Calculated properties

1. [Co(H₂P₂O₇)(H₂O)₄] species in an aqueous medium, octahedral, quartet, ligand bound by 2 phosphoryl O, protonated at phosphoryl O ×2; ligand, in any protonation state: pyrophosphate: B3LYP-D4/C-PCM with no outer waters highest harmonic vibrational frequency 3827 cm^-1